Calculated properties

[LDA (VWN)] RuNi, slab model of the (101) surface, ~8 Å thick ({111} of the parent cubic lattice): D(E) averaged from about 0.2 eV below to about 0.2 eV above EF = 1.509 states/eV per atom
[HSE06@PBE] Mg2SnO4 (space group Pbam), (100) surface, 7.8 Å film: computed energy gap = 3.38 eV